Simulation summary

1. ordered Ga0.75Al0.25P in No. 115, +0.75% biaxial strain in the (001) plane: r2SCAN meta-GGA strain energy 1.002 meV per atom, average of the two in-plane principal stresses (tension taken as positive) 1.103 GPa
2. InTaO4 in Cmmm, +1.5% biaxial strain in the (001) plane: PET-OMAD-S+D3(BJ) (machine-learned potential) strain energy 5.289 meV per atom, average of the two in-plane principal stresses (tension taken as positive) 4.595 GPa
3. ordered Sc0.5Ga0.5N in No. 166, -2% uniaxial strain along [0001]: TM strain energy 5.482 meV per atom, stress along the uniaxial loading direction (positive for tension) -7.912 GPa
4. RbBrF2 in No. 194, +1.5% shear strain between [0001] and [1-100]: DFT (PBEsol) strain energy -0.018 meV per atom, shearing stress (τ) -0.013 GPa
5. cesium rubidium rhodium chloride (Cs2RbRhCl6) in No. 225, +1.5% shear strain between [110] and [001]: DFT (PBEsol) strain energy 0.066 meV per atom, shearing stress (τ) 0.047 GPa
6. SrCaPt2Ga in Imm2, -1% biaxial strain in the (010) plane: SevenNet-0 (machine-learned potential) strain energy 1.039 meV per atom, average of the two in-plane principal stresses (tension taken as positive) -0.731 GPa
7. cadmium scandium indium oxide (Cd2Sc3InO8) in No. 166, -2.4% biaxial strain in the (0001) plane: r2SCAN+D3(BJ) strain energy 13.19 meV per atom, average of the two in-plane principal stresses (tension taken as positive) -6.840 GPa
8. Sr2AgAuO4 in C2/m, +1% biaxial strain in the (100) plane: DFT (PBEsol) strain energy 1.247 meV per atom, average of the two in-plane principal stresses (tension taken as positive) 1.304 GPa
9. palladium silicide (Pd3Si2) in No. 166, +2.4% biaxial strain in the (0001) plane: r2SCAN meta-GGA (remark: doubtful) strain energy 9.894 meV per atom
10. sodium tantalum bismuth oxide (Na2TaBiO6) in No. 146, -1.6% biaxial strain in the (10-10) plane: r2SCAN meta-GGA strain energy 5.273 meV per atom, average of the two in-plane principal stresses (tension taken as positive) -4.292 GPa
11. ordered In0.75Al0.25As0.5Sb0.5 in No. 25, +1% uniaxial strain along [010]: GAM strain energy 0.622 meV per atom, stress along the uniaxial loading direction (positive for tension) 0.625 GPa
12. radium zirconium tin oxide (Ra2ZrSnO6) in No. 225, -1% biaxial strain in the (001) plane: r2SCAN meta-GGA strain energy 2.986 meV per atom, average of the two in-plane principal stresses (tension taken as positive) -3.283 GPa
13. ordered Mg0.25Hg0.75S in No. 156, +4.5% shear strain between [1-100] and [0001]: r2SCAN meta-GGA strain energy 2.142 meV per atom, shearing stress (τ) 0.608 GPa
14. yttrium palladium phosphide (YPdP) in No. 194, +3% biaxial strain in the (0001) plane: OFR2 strain energy 24.60 meV per atom, average of the two in-plane principal stresses (tension taken as positive) 7.260 GPa
15. Si2CN4 in No. 41, +0.5% biaxial strain in the (001) plane: r2SCAN+D4 strain energy 0.832 meV per atom, average of the two in-plane principal stresses (tension taken as positive) 2.046 GPa
16. HfAg5 intermetallic in No. 123, +2% biaxial strain in the (001) plane: optB88-vdW (remark: doubtful) strain energy 3.874 meV per atom
17. ZrMo2O8 (zirconium molybdate) in No. 31, +2% uniaxial strain along [001]: r2SCAN+SOC strain energy 1.889 meV per atom, stress along the uniaxial loading direction (positive for tension) 1.602 GPa
18. Al3PAs2 in No. 156, +2.4% biaxial strain in the (0001) plane, other dimensions held: PET-OMat-S+D3(BJ) (machine-learned potential) strain energy 14.29 meV per atom, average of the two in-plane principal stresses (tension taken as positive) 4.157 GPa
19. Ag2HgGeS4 in I-42m, -1% biaxial strain in the (001) plane: r2SCAN meta-GGA strain energy 0.780 meV per atom, average of the two in-plane principal stresses (tension taken as positive) -0.545 GPa
20. MgCd3SSe3 in R3m, +2% biaxial strain in the (0001) plane, other dimensions held: DFT (PBEsol) strain energy 7.753 meV per atom, average of the two in-plane principal stresses (tension taken as positive) 2.230 GPa
21. Sb4AlNAs4 in No. 82, +1% uniaxial strain along [110]: HSE06 hybrid DFT strain energy 0.306 meV per atom, stress along the uniaxial loading direction (positive for tension) 0.401 GPa
22. cesium potassium cobalt selenide (Cs2KCo3Se6) in No. 12, +2.4% biaxial strain in the (100) plane, other dimensions held: MACE-MPA-0 (machine-learned potential) strain energy 8.621 meV per atom, average of the two in-plane principal stresses (tension taken as positive) 2.329 GPa
23. zinc-blende ZnS, -3% uniaxial strain along [001], other dimensions held: SCAN+rVV10 strain energy 6.831 meV per atom, stress along the uniaxial loading direction (positive for tension) -3.509 GPa
24. AlBAs2 in No. 115, -1.6% uniaxial strain along [001]: DFT (PBEsol) strain energy 2.194 meV per atom, stress along the uniaxial loading direction (positive for tension) -2.374 GPa